r2SCAN+rVV10 predicts that Ba5OS4 (I4, No. 79) has an electron density-of-states effective mass of 0.85 mₑ, a 300 K effective density of conduction-band states NC of 2e+19 per cm³, an energy difference between the first and second conduction bands of 0.38 eV, a hole effective mass mh* of 1.2 mₑ, a hole density-of-states effective mass of 3.6 mₑ and a Nv at 300 K of 1.7e+20 per cm³. r2SCAN+rVV10 gives Sb2Sr2Zn (Cmc21, No. 36) an electron density-of-states effective mass of 0.44 mₑ, a 300 K effective density of conduction-band states NC of 7.4e+18 per cm³, an energy difference between the first and second conduction bands of 0.89 eV, a hole effective mass mh* of 0.39 mₑ, a hole density-of-states effective mass of 0.46 mₑ and a Nv at 300 K of 7.7e+18 per cm³. r2SCAN predicts that BNaO2 (R-3c, No. 167) has an electron density-of-states effective mass of 0.57 mₑ, a 300 K effective density of conduction-band states NC of 1.1e+19 per cm³, an energy difference between the first and second conduction bands of 2.20 eV, a hole effective mass mh* of 1.8 mₑ, a hole density-of-states effective mass of 2.1 mₑ and a Nv at 300 K of 7.9e+19 per cm³. r2SCAN+rVV10 gives Ca2K3PaS6 (C2/m, No. 12) an electron density-of-states effective mass of 21 mₑ, a 300 K effective density of conduction-band states NC of 2.4e+21 per cm³, an energy difference between the first and second conduction bands of 0.16 eV, a hole effective mass mh* of 3.8 mₑ, a hole density-of-states effective mass of 9.2 mₑ and a Nv at 300 K of 7e+20 per cm³. r2SCAN+rVV10 predicts that I6Li3Lu (C2, No. 5) has an electron density-of-states effective mass of 2.2 mₑ, a 300 K effective density of conduction-band states NC of 8.2e+19 per cm³, an energy difference between the first and second conduction bands of 0.11 eV, a hole effective mass mh* of 1.4 mₑ, a hole density-of-states effective mass of 3.6 mₑ and a Nv at 300 K of 1.7e+20 per cm³. r2SCAN predicts that CaGeS2 (Pmc21, No. 26) has an electron density-of-states effective mass of 0.33 mₑ, a 300 K effective density of conduction-band states NC of 4.7e+18 per cm³, an energy difference between the first and second conduction bands of 0.49 eV, a hole effective mass mh* of 0.55 mₑ, a hole density-of-states effective mass of 0.78 mₑ and a Nv at 300 K of 1.7e+19 per cm³. r2SCAN+rVV10 predicts that GeSe4Sn (P-42c, No. 112) has an electron density-of-states effective mass of 0.19 mₑ, a 300 K effective density of conduction-band states NC of 2e+18 per cm³, an energy difference between the first and second conduction bands of 0.86 eV, a hole effective mass mh* of 1.2 mₑ, a hole density-of-states effective mass of 1.2 mₑ and a Nv at 300 K of 3.3e+19 per cm³. r2SCAN+rVV10 gives K2PbSSe (P21/m, No. 11) an electron density-of-states effective mass of 1.6 mₑ, a 300 K effective density of conduction-band states NC of 5.1e+19 per cm³, an energy difference between the first and second conduction bands of 0.97 eV, a hole effective mass mh* of 1.0 mₑ, a hole density-of-states effective mass of 2.3 mₑ and a Nv at 300 K of 9e+19 per cm³. r2SCAN predicts that AlBiO3 (R-3c, No. 167) has an electron density-of-states effective mass of 1.0 mₑ, a 300 K effective density of conduction-band states NC of 2.7e+19 per cm³, an energy difference between the first and second conduction bands of 1.19 eV, a hole effective mass mh* of 1.1 mₑ, a hole density-of-states effective mass of 3.6 mₑ and a Nv at 300 K of 1.7e+20 per cm³. r2SCAN+rVV10 gives Cm2SBr4 (C2/c) an electron density-of-states effective mass of 31 mₑ, a 300 K effective density of conduction-band states NC of 4.4e+21 per cm³, an E(next same-spin CB) − E(lowest CB) of 0.00 eV, a hole effective mass mh* of 1.3 mₑ, a hole density-of-states effective mass of 2.1 mₑ and a Nv at 300 K of 7.8e+19 per cm³. r2SCAN+U gives Al2GaO6V (R3, No. 146) an electron density-of-states effective mass of 12 mₑ, a 300 K effective density of conduction-band states NC of 1.1e+21 per cm³, an E(next same-spin CB) − E(lowest CB) of 1.11 eV, a hole effective mass mh* of 9.2 mₑ, a hole density-of-states effective mass of 11 mₑ and a Nv at 300 K of 9.7e+20 per cm³. r2SCAN+rVV10 predicts that PtS6Br2 (P-1) has an electron density-of-states effective mass of 4.3 mₑ, a 300 K effective density of conduction-band states NC of 2.3e+20 per cm³, an energy difference between the first and second conduction bands of 0.36 eV, a hole effective mass mh* of 1.2 mₑ, a hole density-of-states effective mass of 1.3 mₑ and a Nv at 300 K of 3.5e+19 per cm³. r2SCAN+rVV10 predicts that CsPt2S3 (R-3m) has an electron density-of-states effective mass of 1.4 mₑ, a 300 K effective density of conduction-band states NC of 4e+19 per cm³, an energy difference between the first and second conduction bands of 0.63 eV, a hole effective mass mh* of 1.9 mₑ, a hole density-of-states effective mass of 7.2 mₑ and a Nv at 300 K of 4.8e+20 per cm³. r2SCAN+U gives Ca3Cr2Ti3O12 (Ia-3d) an electron density-of-states effective mass of 3.2 mₑ, a 300 K effective density of conduction-band states NC of 1.4e+20 per cm³, an E(next same-spin CB) − E(lowest CB) of 0.01 eV, an energy separation to the opposite-spin conduction band minimum of 0.04 eV, a hole effective mass mh* of 7.9 mₑ and a hole density-of-states effective mass of 6.8 mₑ. r2SCAN gives Sr2ZnPdO5 (Cmc21) an electron density-of-states effective mass of 3.3 mₑ, a 300 K effective density of conduction-band states NC of 1.5e+20 per cm³, an energy difference between the first and second conduction bands of 0.32 eV, a hole effective mass mh* of 2.4 mₑ, a hole density-of-states effective mass of 2.7 mₑ and a Nv at 300 K of 1.1e+20 per cm³. r2SCAN+U predicts that CaFeO6Po (P-31c, No. 163) has an electron density-of-states effective mass of 1.9 mₑ, a 300 K effective density of conduction-band states NC of 6.6e+19 per cm³, an E(next same-spin CB) − E(lowest CB) of 0.00 eV, an energy separation to the opposite-spin conduction band minimum of 0.33 eV, a hole effective mass mh* of 4.1 mₑ and a hole density-of-states effective mass of 2.9 mₑ. r2SCAN+rVV10 gives C15H12N2O4 (P-1) an electron density-of-states effective mass of 12 mₑ, a 300 K effective density of conduction-band states NC of 1.1e+21 per cm³, an energy difference between the first and second conduction bands of 0.09 eV, a hole effective mass mh* of 25 mₑ, a hole density-of-states effective mass of 9.3 mₑ and a Nv at 300 K of 7.1e+20 per cm³. r2SCAN gives Eu3GdO16V4 (C222, No. 21) an electron density-of-states effective mass of 14 mₑ, a 300 K effective density of conduction-band states NC of 1.3e+21 per cm³, an E(next same-spin CB) − E(lowest CB) of 0.00 eV, an energy separation to the opposite-spin conduction band minimum of 2.60 eV, a hole effective mass mh* of 12 mₑ and a hole density-of-states effective mass of 9.6 mₑ. r2SCAN+U predicts that weberite-type F7GaNa2Ni has an electron density-of-states effective mass of 0.56 mₑ, a 300 K effective density of conduction-band states NC of 1.1e+19 per cm³, an E(next same-spin CB) − E(lowest CB) of 0.22 eV, a hole effective mass mh* of 5.0 mₑ, a hole density-of-states effective mass of 8.9 mₑ and a Nv at 300 K of 6.7e+20 per cm³. r2SCAN+rVV10 gives K3Se8Sm3Th (R-3m, No. 166) an electron density-of-states effective mass of 0.66 mₑ, a 300 K effective density of conduction-band states NC of 1.4e+19 per cm³, an energy difference between the first and second conduction bands of 0.11 eV, a hole effective mass mh* of 0.99 mₑ, a hole density-of-states effective mass of 2.0 mₑ and a Nv at 300 K of 7.3e+19 per cm³. r2SCAN+rVV10 predicts that C6H10ClN3 (C2/c, No. 15) has an electron density-of-states effective mass of 11 mₑ, a 300 K effective density of conduction-band states NC of 9e+20 per cm³, an energy difference between the first and second conduction bands of 0.00 eV, a hole effective mass mh* of 7.4 mₑ, a hole density-of-states effective mass of 5.4 mₑ and a Nv at 300 K of 3.2e+20 per cm³. r2SCAN+U predicts that CsF8Sn2V (P-1, No. 2) has an electron density-of-states effective mass of 15 mₑ, a 300 K effective density of conduction-band states NC of 1.5e+21 per cm³, an E(next same-spin CB) − E(lowest CB) of 1.36 eV, an energy separation to the opposite-spin conduction band minimum of 1.13 eV, a hole effective mass mh* of 14 mₑ and a hole density-of-states effective mass of 8.0 mₑ. r2SCAN+rVV10 predicts that PRhS4 (P-1, No. 2) has an electron density-of-states effective mass of 2.3 mₑ, a 300 K effective density of conduction-band states NC of 8.9e+19 per cm³, an energy difference between the first and second conduction bands of 0.09 eV, a hole effective mass mh* of 1.6 mₑ, a hole density-of-states effective mass of 4.3 mₑ and a Nv at 300 K of 2.2e+20 per cm³. r2SCAN predicts that F4NaYb (P1, No. 1) has an electron density-of-states effective mass of 35 mₑ, a 300 K effective density of conduction-band states NC of 5.3e+21 per cm³, an E(next same-spin CB) − E(lowest CB) of 0.01 eV, a hole density-of-states effective mass of 33 mₑ, a Nv at 300 K of 4.8e+21 per cm³ and an energy offset ΔE to the next same-spin valence band of 0.01 eV.